Simulation summary

compound  symmetry  case  method  remark  result
wurtzite ZnO  -  Li-Cu pair (Li_{Zn}–Cu_{Zn}), charge -1, spin 1/2, about Cs symmetry, nucleus: O with 3 Zn at 1.96 to 1.97 Å and 1 Cu at 2.01 Å, 2.01 Å from the atom with the most spin, mean of 2 alike  DFT-HSE06  -  isotropic hyperfine parameter a for ¹⁷O -11.5 MHz; ¹⁷O dipolar hyperfine coupling T (A∥ = a_iso + 2T) -5.97 MHz; net spin within the atom's Voronoi cell 0.030 electrons; spin-up minus spin-down s occupation in the atom's PAW sphere 0.002 electrons; spin-up minus spin-down p occupation in the atom's PAW sphere 0.026 electrons
bare Ir(111)  -  ordered monolayer of the carboxylic acid C7HF5O2 (R-COOH → RCOO* + ½ H2, R = pentafluorophenyl), 2.62 molecules per nm², 1 per cell  BEEF-vdW on rev-vdW-DF2 geometries  not checked against measurements  WF of the uncoated surface 5.71 eV
anatase TiO₂  -  substitutional Co on the Ti site (Co_{Ti}), charge 0, spin 1/2, about C2v symmetry, nucleus: O with 1 Co at 1.77 Å and 2 Ti at 2.00 Å, 1.77 Å from the atom with the most spin  DD-PBE0 on HSE06 geometries  a lower, rearranged state exists  isotropic hyperfine parameter a for ¹⁷O -11.2 MHz; ¹⁷O dipolar hyperfine coupling T (A∥ = a_iso + 2T) -31.1 MHz; oxygen-17 quadrupole coupling constant (QCC) -3.90 MHz; net spin within the atom's Voronoi cell 0.165 electrons
alpha-Al₂O₃  -  Cu-Ga pair (Cuᵢ–Ga_{Al}), charge 0, spin 1/2, about C3 symmetry, nucleus: O with 3 Al at 1.80 to 1.90 Å and 1 Cu at 2.16 Å, 2.31 Å from the atom with the most spin, mean of 3 alike  DFT-HSE06  this charge is never the stable one  isotropic hyperfine parameter a for ¹⁷O -145 MHz; ¹⁷O dipolar hyperfine coupling T (A∥ = a_iso + 2T) -17.6 MHz; oxygen-17 quadrupole coupling constant (QCC) -2.05 MHz; quadrupolar asymmetry parameter ηQ 0.87; net spin within the atom's Voronoi cell 0.112 electrons; spin-up minus spin-down s occupation in the atom's PAW sphere 0.016 electrons
Re  P6₃/mmc, No. 194  vacancy-trapped oxygen, O coordinated by 3 Re, vacancy formation energy included, O from H₂O releasing H₂  RPBE on rescaled r2SCAN geometries  not checked against measurements  dissolution energy neglecting zero-point vibrations 3.87 eV; solution energy E_sol with r²SCAN ZPE 3.67 eV
clean (112̄0) AlN  -  reaction CBr4(g) → CBr3* + Br* (dissociative adsorption; CBr3 goes to the N atom and Br to the Al atom) at two bonded surface atoms (bare Al and bare N), 1.07 nm² supercell  rev-vdW-DF2//r2SCAN+rVV10  not checked against measurements  energy of adsorption of the unreacted species (exothermic taken as negative) -1.07 eV; energy of reaction from isolated reactants to product -3.33 eV
the reaction CH3OH* → CH3* + OH* on Ru(0001) precovered with 2.9 tmm per nm²  -  1.02 nm² cell, tmm: trimethylenemethane  RPBE//rev-vdW-DF2  a lower path, on which other bonds change too, may exist; only an estimate, as no saddle converged; it binds differently on the clean surface  ETS(covered) − ETS(clean), both relative to the gas phase 1.17 eV
InGaZnO₄ (indium gallium zinc oxide)  P2/m, No. 10  vacancy-Al pair (V_{Zn}–Al_{Zn}), cation-ordered structure, total magnetic moment 1 μB for q = 0 and 0 μB for q = -1  DD-r2SCAN + one-dimensional multiphonon theory with HSE06 coupling  one charge is never the lowest (negative U); the carrier changes its orbital on the way; such values missed their lab check badly, and real capture can be far faster  electron-capture cross section of the 0 charge state at room temperature, direct multiphonon process 1.1e-18 cm²
amorphous-phase GeSe  -  reaction Ge-Se + HCl → Ge-Cl + H-Se of one molecule with one Ge-Se bond, a 2.4 Å bond chosen as representative, in a 96° Ge–Se–Ge bridge, with 2 Se and 2 Ge on the attacked Ge and 2 Ge on the leaving Se  PBE0-D3(BJ) on r2SCAN+rVV10 geometries  a learned potential made the glass; the highest of 2 saddles; the attacked bond doesn't fully break  calculated zone-centre energy gap of the cell at the reaction's saddle point 1.77 eV
monoclinic ZrO2  P21/c  La on Zr's site next to Nb on Zr's site, charge +1, spin 1/2, about C1 symmetry, nucleus: Zr with 7 O at 2.01 to 2.50 Å, 2.21 Å from the atom with the most spin  r2SCAN on HSE06 geometries  a lower, rearranged state exists; the isotropic part is numerically unsure by about 3 MHz; the isotropic part lacks core polarization; in a test radical the isotropic part was over 25% off the all-electron value  ⁹¹Zr Fermi contact term A_iso 12.6 MHz
diamond-cubic Ge  Fd3̄m, No. 227  vacancy-S pair (V_{Ge}–S_{Ge}), spin-polarized, total moment 0 μB at charge state 0 and 1 μB at charge state -1  DFT-HSE06  the spin is unsure; depends on the cell's size; such energies were too low in their lab check  classical (Franck-Condon) emission energy for radiative electron capture at charge 0 0.42 eV; E_abs for electron photoemission to the conduction band from q = -1 (vertical) 0.58 eV; vertical emission energy for radiative hole capture at charge state -1 0.21 eV; vertical photoionisation energy for hole release from charge state 0 0.37 eV
N_2O≡Si• dangling bond with added H, near the Si₂N₂O/Si(001) interface  -  at a depth of 3.4 Å in amorphous Si₂N₂O from interface 2  DFT-r2SCAN  one site in one model; a lower structure may be missing; not checked against measurements  EB for H relative to H_i 4.5 Å into a-Si₂N₂O (EF at Si midgap, EB > 0 bound) -0.28 eV; H binding energy, EF at the bottom of the Si conduction band, reference interstitial H 4.5 Å into amorphous Si₂N₂O, positive when bound 0.48 eV
Ga₂O₃ with an amorphous structure  -  O atom (bonded to 3 Ga; 3.66 Å from the defect) at an O vacancy (charge +2; the missing O was bonded to 3 Ga; nearest metals Ga at 1.9 Å, Ga at 2.2 Å, Ga at 2.9 Å, Ga at 3.0 Å and Ga at 3.2 Å)  HSE06 on r2SCAN geometries  such values missed their lab check; a learned potential made the glass; includes a lasting rearrangement of the glass  ¹⁷O C_Q 5.05 MHz
zinc-blende SiGe  F-43m  Ni on Si's site, an ordered alloy, charge -2, spin 1, about C3v symmetry, nucleus: Si with 4 Ge at 2.40 to 2.41 Å, 3.87 Å from the atom with the most spin, mean of 6 alike  PBEsol on HSE06 geometries  not a gapped ground state in this method; the isotropic part lacks core polarization  Fermi-contact hyperfine coupling a for silicon-29 -14.4 MHz; A_dip(²⁹Si) (A∥ = A_iso + 2A_dip) -1.93 MHz
HfO2  Pca21  interstitial Cr, in the lowest form on its migration path  DFT-PBEsol  not checked against measurements  relaxation volume of the defect with charge 0 10.5 Å^3
the gas-phase dissociative electron attachment e⁻ + Ge(NH2)(dmamp) → Ge(NH2) + dmamp⁻  -  dmamp: 1-dimethylamino-2-methyl-2-propoxo  PBE0-D3(BJ)//ωB97X-D3(BJ)  not checked against measurements  0 K thermochemical threshold energy 2.18 eV
Ru2Al3  I4/mmm  randomly placed Ru atoms on Al sites, 6.0 per 100 lattice sites, or 10% of the Al sites, begun with parallel moments  DFT-PBEsol  -  density 7.51 g/cm³; relative volume difference from the pristine crystal with the same number of sites (uncertain by 0.5 percentage points or more) 0.2 %
α-quartz SiO2(10-10) with 7.6 vicinal silanols per nm², after replacing 0.8 OH per nm² by F  -  1.31 nm² surface cell  r2SCAN+rVV10  -  vacuum-level shift ΔE_vac from the unmodified surface, with the slab-interior potential as reference 0.09 eV
the product complex of the gas-phase protolysis Ru(acac)2(CO)2 + HI → Ru(acac)I(CO)2 + Hacac  -  singlet; Hacac: acetylacetone (enol), acac: acetylacetonate  ωB97X-D3(BJ)  -  relative entropy at 298 K and 1 bar (vs. separated reactants) -139.5 J/(mol K); Hirshfeld fragment charge (first reactant) 0.17 e
near-interface V_O–H defect in the m-HfO₂(001)/a-SiO₂ stack  -  at a depth of 1.5 Å in monoclinic HfO₂ from interface 1  DFT-HSE06  one site in one model; the defect moves or rebonds away from this site; includes a wider rearrangement of the stack; this method missed its lab check  +1/-1 transition energy with respect to the valence-band top of monoclinic HfO₂ 4.64 eV
a regular Al-O bond near the interface of Al2O3 on As-terminated In0.5Ga0.5As(001)  -  1.0 Å into the amorphous Al2O3 from interface 1, the upper As-terminated (001) face of In0.5Ga0.5As against Al2O3, total charge 0, reaction: Al-O + HCl → Al-Cl + H-O  HISS + transition-state theory with a kT/h prefactor  one path at one site in one model; the bonds that change differ from those named; an end point may not be fully relaxed; more than one step, with one saddle converged; not checked against measurements  log10 kr (s⁻¹, ZPE-corrected, T = 125 °C) -12.4; log10 kr (s⁻¹, ZPE-corrected, T = 400 °C) -1.8
gaseous NiH(dmamp)  -  name: (1-dimethylamino-2-methyl-2-propoxo)hydridonickel  G0W0@ωB97X-D3(BJ)//ωB97X-D3(BJ)  not checked against measurements  EB of occupied level 1 (numbered from the HOMO, degenerate levels grouped) 8.7 eV; EB of occupied level 2 (numbered from the HOMO, degenerate levels grouped) 9.1 eV; EB of occupied level 3 (numbered from the HOMO, degenerate levels grouped) 9.1 eV; EB of occupied level 4 (numbered from the HOMO, degenerate levels grouped) 9.3 eV; EB of occupied level 5 (numbered from the HOMO, degenerate levels grouped) 9.4 eV; EB of occupied level 6 (numbered from the HOMO, degenerate levels grouped) 9.5 eV
Zn atom dissolved interstitially in amorphous Y₂O₃  -  ground-state site in each structural model, averaged over models  HSE06 on r2SCAN geometries  not checked against measurements; a learned potential made the glass  transition level (+2/0) above Ev 3.64 eV
H diffusion along the coincidence interface of Ir(111) with TiN(001)  -  surface cell ratio 16:11, misorientation 4.3°, ε1 = 3.6% and ε2 = 0.3% in TiN  DFT-r2SCAN  this method missed its lab check; an idealized interface  segregation energy referenced to the solute's lowest-energy site in bulk Ir (negative values favor segregation) -0.83 eV
Mo substituting for Al at the Σ3 (111)[11̄0] symmetric tilt grain boundary in RhAl with the CsCl structure  -  energetically preferred site, 0.61 nm² of boundary area per solute atom  DFT-r2SCAN  -  nearest Rh neighbour distance from the Mo solute 2.59 Å; nearest Al neighbour distance from the Mo solute 2.83 Å; magnetic moment of the Mo solute (Hirshfeld) 1.32 μ_B; atomic volume of the Mo solute (Voronoi) 13.8 Å^3
uncovered (110) face of tantalum  -  C atom (in C4O4W; bonded to O and W, and to 3 Ta of the surface; C-O 1.40 Å, C-W 2.26 Å, C-surface Ta 2.10 to 2.38 Å; one of 2 alike) of the adsorbed product of the step W(CO)5* → W(CO)4* + CO* (earlier: W(CO)6 dissociates at its bond to CO), surface coverage 0.81 nm⁻²  r2SCAN ΔSCF on r2SCAN+rVV10 geometries  its lab check passed, but had no case like this; the product may have lower forms  C 1s BE (vs. EF, one-point calibration to experiment) 284.38 eV
first-order saddle point on the gas-phase protolysis pathway from Al(C₂H₅)₂I + HI to Al(C₂H₅)I₂ + C₂H₆  -  via the spin-singlet route  ωB97X-D3(BJ)  -  incipient H–C bond distance 1.74 Å; Mayer bond order of the forming H-C bond 0.13
ionization equilibrium [Ru(HSO₄)(H₂O)₅]⁺ ⇌ H⁺ + [Ru(SO₄)(H₂O)₅] in aqueous media  -  ligand, in any protonation state: sulfate  PBE0-D3(BJ)/SMD//B3LYP-D4 with 12 explicit outer waters  the same calculation in ωB97M-V/SMD missed its lab check; the method's mean absolute error on like measurements is 2.2 log units  acidity constant pK_a at 25 °C -1.5
hydroxylated rutile-SnO₂(110) carrying 4.7 terminal OH nm⁻² and 4.7 bridging OH nm⁻²  -  reaction O-H* + O-Sn(OMe)3* → (O)2Sn(OMe)2* + MeOH (later ligand exchange; following O-H* + Sn(OMe)4 → O-Sn(OMe)3* + MeOH; the grafted Sn is bonded to one O and one OH of the surface), 1.29 nm² surface cell  r2SCAN+rVV10  sensitive to the slab's thickness; the starting surface has a lower form  ZPE correction to the barrier -0.10 eV; change in the reaction energy on including ZPE, with the products fully separated -0.05 eV
short-circuited TiN(111)/Pca2_1-Hf₀.₅Zr₀.₅O₂(001)/TiN(111) heterostructure with each electrode terminated by its Ti plane  -  8 cation planes thick, ordered alloy, rock-salt TiN strained to fit the film, abrupt single-domain model, polarization counted from cubic fluorite, with Nb in place of all the outermost cations and 1/2 O added for each outermost cation at its top interface, at the top electrode  spin-polarized r2SCAN+rVV10 on geometries relaxed without spin  the same calculation in r2SCAN+rVV10 missed its lab check; includes any change in the interface's bonding  ΔΦB for electrons (P away from electrode − P toward electrode) 0.32 eV
the product complex of the gas-phase abstraction RhH(PF3)4 + CH3 → Rh(PF3)4 + CH4  -  doublet  PW6B95-D3(BJ)//ωB97X-D3(BJ)  not checked against measurements  enthalpy minus the summed enthalpies of the isolated reactants, all at 298 K -139.8 kJ mol⁻¹
α-GeTe  R3m, No. 160  substitutional O on the Te site (O_{Te})  r2SCAN+rVV10 with HSE06 band edges  this method missed its lab check on levels  no-phonon line energy for hole trapping by the defect in charge state -1 0.43 eV; E_rel (h⁺ capture at q = -1) 0.44 eV